Calculated properties

We ran GW (G0W0 from r2SCAN) on ordered WS₀.₅SeTe₀.₅ (space group P3m1) ((0001) biaxial strain, ε = +1.6%) and found that its calculated band gap is 0.84 eV. We ran r²SCAN on Nb₃V₂Te₄ (space group Cm) and found that its formation energy is -0.36 eV per atom. We ran DFT-LDA on Mg₃Pb₃Cu₄In₄ (space group C2/m) (C2/m ordering, 75% unlike pairs) (remark: doubtful: it includes the strain energy of another functional's geometry) and found that its energy relative to the C2/m ordering with 100% unlike pairs is 10.24 meV per atom. We ran PBEsol+DMFT on MgCu₂WN₄ (space group I4̄2m) and found that its largest local d moment surviving at long times in the paramagnet is 0.025 μB, its largest instantaneous d-shell magnetic moment is 0.489 μB and its quasiparticle mass enhancement 1/Z is 1.014. When TaCrIr₆ (space group P4/mmm) is calculated with revTPSS, the density of electronic states g(E) within roughly 0.2 eV on either side of the Fermi level is 0.636 states/eV per atom, the spin polarization near the Fermi level is 36.07 % and the largest local magnetic moment (spin contribution) is 1.964 μB. When Zn₄TaNbO₉ (space group P3c1) is calculated with PET-OMat-S (machine-learned potential), the bulk modulus B is 147 GPa. We ran mBEEF on C16H11IO (space group P1) and found that its calculated lowest direct bandgap is 2.444 eV. We ran vdW-DF2 on Nb₃MoAl₄ (space group Fmm2) and found that its density of electronic states g(E) within roughly 0.4 eV on either side of the Fermi level is 0.700 states/eV per atom. When RbAs4N3O6 (space group P6/mmm) is calculated with SOGGA, the hole conductivity effective mass (directional harmonic mean) is 2.019 m_0 and the median photon energy of the optical transitions is 7.038 eV. We ran r²SCAN on Zn₃SSeTe (space group Imm2) (uniaxial strain ∥ [010]: +3%) and found that its hole conductivity effective mass (directional harmonic mean) is 0.298 m_0, its strain energy Es is 5.037 meV per atom and its axial stress under uniaxial loading (tensile positive) is 2.263 GPa. We ran SevenNet-l3i5 (machine-learned potential) on Pd₂AgCu₂In (space group P6̄m2) and found that its V/N is 15.6 Å³ per atom. We ran RPA@r2SCAN on IrNiGe₂Si₂ (space group R3̄m) and found that its formation energy is -0.17 eV per atom. We ran HSE on CsCrP2S7 (space group C2) and found that its calculated band gap is 2.92 eV. When C₆H₆INO (space group P2₁) (at 1 GPa) is calculated with HSE06+D3, the calculated lowest direct bandgap is 4.552 eV. We ran r²SCAN on zirconium orthogermanate (space group P4̄m2) and found that its electron effective mass is 0.30 m_0. We ran PBEsol+U+SOC on GdCoIn₅ (space group P4/mmm) and found that its density of electronic states g(E) within roughly 0.2 eV on either side of the Fermi level is 0.345 states/eV per atom, its largest local magnetic moment (spin contribution) is 6.892 μB and its largest magnitude of the atomic orbital moment μL is 0.010 μB. When NbVPt₁₄ (space group Imm2) is calculated with r²SCAN, the density ρ is 19.46 g cm⁻³, the average distance from each atom to its closest neighbor is 2.755 Å, the unit-cell edge length a is 5.531 Å, the cell parameter along the b axis is 9.236 Å, the unit-cell parameter c is 9.604 Å and the ⟨d⟩ from the Nb site to its 12 NNs is 2.789 Å. When Pd₅Au (space group C2/m) is calculated with EAM (force field), the arithmetic mean of the Voigt and Reuss shear moduli is 43.10 GPa, the Hill Young's modulus EH is 120.0 GPa, the ν_VRH is 0.392, the polycrystalline longitudinal sound velocity is 4.257 km s⁻¹, the polycrystalline shear wave velocity is 1.795 km s⁻¹ and the θD^el is 244.6 K. We ran mBJ on magnesium boronitride (space group P4/mmm) ((001) biaxial strain, ε = -2%) and found that its photon energy at which the absorption coefficient reaches 10 μm⁻¹ is 4.433 eV, its reflectance (589 nm) is 12.13 %, its n at 589 nm is 2.066, its extinction coefficient κ (λ = 589 nm) is 0.064, its n at 193 nm is 2.258 and its extinction coefficient κ (λ = 193 nm) is 0.456. We ran SOGGA on RbBrF₂ (space group R3̄m) and found that its formation energy is -1.82 eV per atom. We ran B3PW91 on MgNbVO₆ (space group Cm) and found that its calculated lowest direct bandgap is 4.469 eV. We ran r2SCAN+D3(BJ) on GeI₃ (space group R3̄) (at 2 GPa) and found that its calculated lowest direct bandgap is 2.073 eV. We ran GGA-PBEsol on KMgIrCl₆ (space group P312) (constrained to the RbMgIrCl₆ lattice) and found that its electron effective mass is 3.93 m_0. When ordered Ba₀.₅Sr₀.₅ZnSi (space group P6̄m2) is calculated with PET-OMAD-S (machine-learned potential), the minimum optical phonon frequency ω_min at the Γ point (imaginary modes negative) is 21.79 cm^-1. When CsRbNaAs (space group P6₃mc) (at 4 GPa) is calculated with DD-r2SCANH, the calculated lowest direct bandgap is 1.657 eV. When RbAuF6 (space group R-3) (-0.5% biaxial strain in the (0001) plane) is calculated with HSE (remark: doubtful: two programs disagree under PBEsol), the average distance from each atom to its closest neighbor is 2.043 Å. When Ge₄SPoTe₂ (space group Fmm2) ((001) biaxial strain, ε = +0.8%) is calculated with r²SCAN, the V/N is 27.5 Å³ per atom. When InCuFe₂S₄ (space group I4̄2m) is calculated with vdW-DF2, the density of electronic states g(E) within roughly 0.2 eV on either side of the Fermi level is 0.822 states/eV per atom and the largest local magnetic moment (spin contribution) is 2.595 μB. We ran r2SCAN+D4 on C₁₀H₆Br₂N₂O₄ (space group P1̄) and found that its formation energy is -0.29 eV per atom. When Sc₂S₂Se (space group R3̄m) is calculated with SCAN+rVV10, the V/N is 22.4 Å³ per atom. We ran GGA-PBEsol on Ag3NbSeTe3 (space group Ima2) and found that its calculated band gap is 1.03 eV. We ran vdW-DF2 on Fe3Co4Ni5 (space group P4/mmm) and found that its magnetic moment is 1.44 μB per atom.